Computed values

When the aqueous cleavage of the Zr-O bond of Zr(OSiH3)2(OH)-OSiH3 (a cluster model of a silicate of Zr) by OH⁻ (3 further explicit waters, etchant at 1 mol/L, hydrolysis) is calculated with PBE0-D3(BJ)/SMD//B3LYP-D4 (remark: this method missed its lab check; the change with temperature is unreliable; the vibrations don't confirm a saddle; the metal has fewer neighbors than in many solids, so may react far more easily than its film; the metal may hold too few waters; ωB97M-V's barriers on metals are below measured ones; forms with a further bridge, which can be much lower, were left out), the common logarithm of the transition-state theory (TST) rate per bond per second in 1 molar etchant at 80 °C is 5.8.
When layered hexagonal (held flat) GaN with Gd on 33.3% of the cation sites (clamped to the wurtzite phase's (0001) plane at -2% biaxial strain, one quasi-random Ga32Gd16N48 cell) is calculated with HSE06 on r2SCAN+rVV10 geometries (remark: not checked against measurements; 4f levels left out), the energy of the highest occupied state measured from the wurtzite film's, with the anions as the common reference is 0.53 eV and the conduction band minimum relative to that of the wurtzite film, aligned at the anions is -0.32 eV.
When C on As's site next to Ga on As's site in zinc-blende GaAs (F-43m) (in its lowest form at each charge) is calculated with DFT-HSE06 (remark: the spin is unsure), the lowest principal value of the elastic dipole tensor for q = +1, EF = E_VBM (positive = expansive) is -9.8 eV, the intermediate principal component of the defect elastic dipole in charge state +1, Fermi energy at the valence-band maximum, positive for a defect that expands the host is -8.8 eV and the largest eigenvalue of the defect force-dipole tensor at charge +1, with the Fermi level at the valence band edge (positive when the defect expands the lattice) is -0.7 eV.
When a C atom (bonded to 3 H and C; one of 2 alike) of intact adsorbed AlMe2(OiPr) on clean m-HfO2(-111) (coverage 0.76 per nm²) is calculated with r2SCAN+rVV10, the C–H bond length is 1.09 Å, the C-C bond distance is 1.52 Å and the height z (z = 0 at the top heavy atom of the adsorbate-free surface) is 2.5 Å.
When the surface reaction CH4_ads → CH3_ads + H_ads on RuAl(110), Al/Ru termination is calculated with harmonic transition-state theory on rev-vdW-DF2 (remark: this method missed its lab check on barriers), the log10 of the forward rate coefficient in s⁻¹ at 200 °C is 6.6, the log10 of the forward rate coefficient in s⁻¹ at 300 °C is 7.5, the log10 of the forward rate coefficient in s⁻¹ at 400 °C is 8.2, the log₁₀(k_−1/s⁻¹), reverse step, per site with θ = 1 for each reacting adsorbate, T = 300 °C is 7.0 and the log₁₀ of the surface reaction probability per collision from the gas phase at 300 °C is -4.0.
When a recoiling Ga atom in GaP (F-43m) (bonded to 4 P, 144-atom cell at 0 K, kicked along [0.27 -0.77 1], 48° from pointing at a bonded neighbour, on a line that passes 0.9 Å from the Ga atom 3.8 Å ahead, one trajectory after a recoil of 13.1 eV) is calculated with PBEsol on r2SCAN geometries (remark: not checked against measurements), the stored defect energy after relaxation is 5.56 eV.
When a substitutional Be dopant in alpha-germanium (in its lowest form at each charge) is calculated with DD-r2SCAN, the principal value of the isotropic elastic dipole tensor, P, for q = -2 and EF = E_VBM (positive = expansive) is -4.5 eV.
We ran LAK ΔSCF on r2SCAN geometries on an added F atom (bonded to 2 Hf at 2.17 to 2.24 Å and 1 W at 2.20 Å; 2.1 Å into the orthorhombic Hf0.5Zr0.5O2 from the electrode's outer plane that the polarization points towards) at F on O's site (2.1 Å into the orthorhombic Hf0.5Zr0.5O2 from the electrode's outer plane that the polarization points towards) in a stack of W(001)/orthorhombic Hf0.5Zr0.5O2/W(001) stack (remark: atoms' shifts narrowly missed their lab check; one small model of the interface; the oxide's binding energies are probably too high) and found that its F 1s BE (vs. EF, calibrated to one measured line) is 686.35 eV.
When the reaction SbH3(g) → SbH2* + H* (dissociative adsorption; SbH2 goes to the In atom and H to the As atom) at two bonded surface atoms (bare In and bare As) on clean InAs(110) (1.57 nm² cell) is calculated with r2SCAN+rVV10 (remark: not checked against measurements), the adsorption energy before reaction (negative if bound) is -0.60 eV, the energy of the product relative to the separated reactants is -0.58 eV and the energy of reaction from isolated reactants to product, at the best site identified is -0.93 eV.
When the reaction Al(C2H5)(acac)* → Al(C2H5)* + acac* on Al/Cu-terminated η2-CuAl(001) (axes b < c < a) (acac: acetylacetonate) is calculated with harmonic transition-state theory on RPBE//rev-vdW-DF2, the log10 of the forward rate coefficient in s⁻¹ at 200 °C is 0.8, the log10 of the forward rate coefficient in s⁻¹ at 300 °C is 3.4, the log10 of the forward rate coefficient in s⁻¹ at 400 °C is 5.2 and the log₁₀(k_−1/s⁻¹), reverse step, per site with θ = 1 for each reacting adsorbate, T = 300 °C is 6.1.
When the reaction Ge-O + HCl → Ge-Cl + H-O of one molecule with one Ge-O bond in GeO2 in the amorphous state (at one 1.75 Å bond picked for a low transition state, with the attacked Ge bonded to 4 O, and the leaving O to 2 Ge at an angle of 119° to the bond) is calculated with PBE0-D3(BJ) on r2SCAN+rVV10 geometries (remark: not checked against measurements; a learned potential made the glass), the insertion energy of the intact molecule from the gas phase to a site beside the bond in the empty glass is -0.44 eV.
We ran HSE06 on r2SCAN geometries on Y substituting for Ga at a mixed (a+c) threading dislocation in GaN (gallium nitride) (P6_3mc) (Burgers vector 1/3⟨11-23⟩, line along [0001], glide plane (1-100), lowest core structure found, one defect per 10.4 Å of line) (remark: the same calculation in r2SCAN missed its lab check in Si; may not be converged with the cell's size) and found that its defect–dislocation binding energy for q = 0, positive for attraction is 2.27 eV.
When a Ga atom (with a share of the trapped electrons; neighbours O at 1.89, 1.92 and 1.96 Å; nearest metal Ga at 2.63 Å; 1.49 Å from the defect) at an O vacancy (charge 0; the missing O was bonded to 2 Ga and 1 Zn; nearest metals Ga at 1.5 Å, Ga at 1.6 Å, Zn at 2.3 Å, Zn at 3.3 Å and Ga at 3.6 Å) in amorphous oxide of Ga and Zn in the atomic ratio 1:1 is calculated with LAK ΔSCF on r2SCAN geometries (remark: not checked against measurements; a learned potential made the glass), the Ga 2p core-level binding energy shift relative to the Ga average in the defect-free film is -0.06 eV.
We ran DFT-HSE06 on a substitutional Hf impurity at the Y site next to a substitutional Hf impurity at the Y site in cubic yttrium oxide (Ia-3) (charge -1, spin 1/2, on the Y site with 6 O at a mean 2.28 Å and the Y site with 6 O at a mean 2.28 Å, about C1 symmetry, nucleus: Y with 6 O at 2.25 to 2.36 Å, 3.77 Å from the atom with the most spin) and found that its ∫(ρ↑ − ρ↓) dV over the atom's Voronoi cell is 0.153 electrons, its PAW-sphere s spin population of the atom is 0.007 electrons, its spin-up minus spin-down p occupation in the atom's PAW sphere is 0.025 electrons, its integrated d spin density inside the atomic PAW sphere is 0.066 electrons and its f component of the site's PAW-sphere spin magnetisation is 0.005 electrons.
When a Si dangling bond (backed by two O and one Si) near the interface of SiO2 on Si(110) (1.4 Å into the amorphous SiO2 from interface 1, total charge -1, reaction: Si-H → bare Si + H in a nearby bond) is calculated with r2SCAN + harmonic transition-state theory (remark: one path at one site in one model; the bonds that change differ from those named; more than one step, with one saddle converged; a carrier stays in the bands, so the reacting atoms have another charge; only H's modes are counted, with one too many at the saddle; no tunnelling; the same calculation in HSE06 missed its lab check), the factor by which the forward reaction is faster with hydrogen than with deuterium at 125 °C is 1.8, the factor by which the forward reaction is faster with hydrogen than with deuterium at 400 °C is 1.3, the ratio of reverse rate constants for H and D, kr(H)/kr(D), at 125 °C is 1.5 and the ratio of reverse rate constants for H and D, kr(H)/kr(D), at 400 °C is 1.2.
We ran PBEsol on HSE06 geometries on Sr on Zr's site next to a vacancy of O in monoclinic ZrO2 (P21/c) (charge +1, spin 1/2, on the O site with 3 Zr at a mean 2.09 Å, about C1 symmetry, nucleus: Zr with 7 O at 2.04 to 2.19 Å, 2.17 Å from the atom with the most spin) (remark: this charge is never the stable one) and found that its quadrupolar coupling constant of ⁹¹Zr is -23.1 MHz and its ∫(ρ↑ − ρ↓) dV over the atom's Voronoi cell is -0.011 electrons.
When the reaction Si-C + HBr → Si-Br + H-C of one molecule with one Si-C bond in hydrogenated amorphous silicon carbide (SiC:H) with 42% H (modelled as Si40C44H60) (at one 1.92 Å bond picked as typical, with the attacked Si bonded to 4 C, and the leaving C to 2 H and 2 Si at angles of 103°, 109° and 120° to the bond) is calculated with r2SCAN+rVV10 (remark: barely checked against measurements; the glass is a bond-switching model; other bonds change too; probably about 0.2 eV too low, to judge by coupled cluster on molecules; the highest of 2 saddles; a higher saddle may lie on the way), the TS energy (relative to the isolated molecule and bare glass) is 3.44 eV and the transition-state energy above the molecule's lowest state beside the bond is 0.31 eV.
When the reaction O-BCl2* + N2H4 → O-BCl(NHNH2)* + HCl (co-reactant's ligand exchange; following O-H* + BCl3 → O-BCl2* + HCl; the grafted B is bonded to one O of the surface) on hydroxylated α-cristobalite SiO2(101) (single silanols, 4.9 OH/nm²) (1.63 nm² cell) is calculated with HSE06-D3(BJ)//r2SCAN+rVV10 with a CCSD(T) cluster correction (remark: r2SCAN+rVV10 missed its lab check on barriers; the saddle covers only part of the step), the reaction barrier with respect to the adsorbed initial state is 1.01 eV, the transition state energy ETS referenced to the non-interacting reactants is -0.73 eV and the overall ΔE‡ including the desorption step (greatest rise from any state to any that follows it) is 1.34 eV.
When the loss of one Cl atom from adsorbed RhCl3 to the Rh(111) surface, leaving RhCl2* and Cl*, at an oxygen precoverage of 9.9 atoms per nm² (1.01 nm² cell) is calculated with harmonic transition-state theory on rev-vdW-DF2 (remark: this method missed its lab check on clean surfaces' barriers; the layer rearranges into a higher form than its reference, and a lower one may exist; the search may have missed a lower arrangement of the layer), the log10 of the forward rate coefficient in s⁻¹ at 200 °C is 6.6, the log10 of the forward rate coefficient in s⁻¹ at 300 °C is 7.7, the log10 of the forward rate coefficient in s⁻¹ at 400 °C is 8.5, the log₁₀(k_−1/s⁻¹), reverse step, per site with θ = 1 for each reacting adsorbate, T = 300 °C is 10.8 and the log₁₀ of the reaction probability per gas-surface collision at 300 °C, without blocking by the layer is 0.0.
We ran DD-PBE0 on HSE06 geometries on Ir on Al's site in wurtzite AlN (P63mc) (charge 0, spin 1, about C3v symmetry, nucleus: N with 3 Al at 1.90 Å and 1 Ir at 2.06 Å, 2.06 Å from the atom with the most spin) and found that its isotropic ¹⁴N hfcc is -0.61 MHz, its dipolar hyperfine coupling T of ¹⁴N (A∥ = A_iso + 2T) is -0.81 MHz, its e²Qq/h (¹⁴N) is 3.18 MHz and its ∫(ρ↑ − ρ↓) dV over the atom's Voronoi cell is 0.030 electrons.
When the ligand transfer O* + PCl3 → O-PCl2* + Cl*, which hands Cl to a top Ti atom (originally bonded to 5 O) on clean TiO2(110) (rutile) (1.15 nm² cell) is calculated with rev-vdW-DF2//r2SCAN+rVV10 (remark: not checked against measurements; a higher saddle may lie on the way; a lower path may exist; a spin crossing wasn't calculated; its electronic state is in doubt; other bonds change too; sensitive to the slab's thickness; the saddle covers only a later part of the step; the saddle covers only part of the step), the reverse barrier is 0.51 eV.
We ran r2SCAN+rVV10 on layered hexagonal (held flat) AlN with Sr on 12.5% of the cation sites and Hf on 12.5% of the cation sites (stress-free, one quasi-random Al36Sr6Hf6N48 cell) (remark: not checked against measurements) and found that its a-axis lattice constant is 3.512 Å and its c is 4.291 Å.
When vacancy-mediated Hf diffusion in ZrB2 (zirconium diboride) (P6/mmm) (on Zr's site, paired with a vacancy of Zr) is calculated with DFT-r2SCAN, the Bader charge on Hf at the saddle point is 1.69 e, the μ(Hf) at the transition state is 0 μ_B, the relaxation volume at the saddle point is 1.7 Å^3, the shortest Hf-B interatomic distance at the saddle point is 2.24 Å and the shortest Hf-Zr interatomic distance at the saddle point is 2.81 Å.
We ran r2SCAN+rVV10 on a freestanding Hf0.5Zr0.5O2 membrane with (010) faces and 6 cation layers, derived from the monoclinic P21/c polymorph (Hf and Zr in alternate planes, with 1 × (3 O replaced by 2 N) on each face per 27 Å² cell) (remark: not checked against measurements) and found that its in-plane surface stress τ in the direction of the 5.11 Å cell vector (positive in tension) is -5.45 N/m, its surface stress τ transverse to the 5.11 Å unit-cell edge (τ > 0 tensile) is -2.82 N/m and its absolute shear surface stress along the 5.11 Å lattice vector is 2.93 N/m.
When the reaction Si2H6* → 2 SiH3* on Co/Si-terminated CoSi(100) precovered with 2.6 acac per nm² (1.56 nm² cell, acac: acetylacetonate) is calculated with optB88-vdW//rev-vdW-DF2 (remark: the same calculation in rev-vdW-DF2 missed its lab check on clean surfaces' barriers; the surface itself rearranges; the layer rearranges into a higher form than its reference, and a lower one may exist; it may split as it lands; the barrier may be too high, as the path starts above the reactants' lowest state), the activation barrier relative to the adsorbed reactant is 1.17 eV.
When the band of the antisymmetric deformation of CH3 bonded to Si (mixed with the antisymmetric deformation of CH3 bonded to Ru and Si; 2 modes per cell) at the reacting site after the step SiHMe3 → SiMe3* + H* on Ru(0001) with no preadsorbed species (1.0 nm² cell) is calculated with DFT-PBEsol (remark: not checked against measurements; the product may have lower forms), the infrared band strength per cell for out-of-plane polarisation is 0.1 km/mol.
When the product complex for the gas-phase ligand-exchange reaction PtHCl(CO)2 + AlH3 → PtH2(CO)2 + AlH2Cl (singlet) is calculated with r2SCAN-D4//ωB97X-D3(BJ) (remark: not checked against measurements), the H(298 K) − ΣH(free reactants, 298 K) is -198.0 kJ/mol.
When the reaction Ni* + 2 F* + SiH4(g) → Ni vacancy + NiHF(g) + SiH3F(g) at a top Ni atom (originally bonded to 5 F) on NiF2 (110) (1.20 nm² cell) is calculated with RPBE//r2SCAN+rVV10 (remark: r2SCAN+rVV10 missed its lab check on which materials etch; a structure isn't fully relaxed), the energy change of the overall reaction per etched atom is 2.71 eV.
We ran r2SCAN+rVV10//rev-vdW-DF2 on solid Pd(C11H5F6N2)(acac) (C11H5F6N2 has SMILES FC(F)(F)c1cc(C(F)(F)F)c(-c2ccccn2)[n-]1) (molecular crystal, space group P-1, 2 formula units per primitive cell) (remark: the same calculation in rev-vdW-DF2 missed its lab check on differences between like compounds) and found that its electronic energy change on sublimation (no vibrational terms) is 166.8 kJ/mol and its enthalpy of sublimation at 298 K is 161.8 kJ/mol.
We ran PBE0-D3(BJ)/SMD//B3LYP-D4 on hydrolytic cleavage of the aluminum–antimony bond of the AlSb model compound Al(OH)2(H2O)-SbH2 by H3O⁺ in aqueous acid (3 further explicit waters, etchant at 1 mol/L, hydrolysis) (remark: this method missed its lab check; the metal has fewer neighbors than in many solids, so may react far more easily than its film; the metal may hold too few waters; ωB97M-V's barriers on metals are below measured ones) and found that its overall free-energy barrier ΔG‡ (25 °C, largest climb from the reactants or any earlier minimum) is 41.8 kJ/mol and its common logarithm of the transition-state theory (TST) rate per bond per second in 1 molar etchant at 25 °C is 5.5.
We ran PBE0-D3(BJ)//ωB97X-D3(BJ) on the ionizing electron–MoF5(NiPr2) collision in the gas phase that yields the MoF5 cation, a neutral NiPr2 fragment and 2 free electrons (remark: not checked against measurements) and found that its thermodynamic threshold energy at 0 K is 11.95 eV.
We ran r2SCAN on HSE06 geometries on Al on Si's site next to B on C's site in 4H-SiC (P63mc) (4H polytype, charge -1, spin 1/2, on the hexagonal site of Si and the quasi-cubic site of C, about Cs symmetry, nucleus: C with 3 Si at 1.85 to 1.86 Å and 1 Al at 1.96 Å, 3.27 Å from the atom with the most spin, mean of 2 alike) and found that its ∫(ρ↑ − ρ↓) dV over the atom's Voronoi cell is 0.044 electrons.